First-principles data

monoclinic ZrO2 (P21/c), C on O's site next to Hf on Zr's site, charge +3, spin 1/2, on the O site with 3 Zr at a mean 2.09 Å, about C1 symmetry, nucleus: Hf with 6 O at 2.03 to 2.30 Å and 1 C at 2.46 Å, part of the defect, 2.46 Å from the atom with the most spin
functional: HSE06
net unpaired spin inside the atomic Voronoi polyhedron: 0.050 electrons
s-orbital spin population in the atom's PAW sphere: 0.002 electrons
N_p↑ − N_p↓ in the atom's PAW sphere: 0.004 electrons
atomic d spin population ρ_d (PAW sphere): 0.037 electrons

β-Si3N4, vanadium-on-Si substitution, charge 0, spin 1/2, about Cs symmetry, nucleus: Si with 4 N at 1.71 to 1.74 Å, 3.01 Å from the atom with the most spin
functional: DD-PBE0 on HSE06 geometries
net unpaired spin inside the atomic Voronoi polyhedron: 0.005 electrons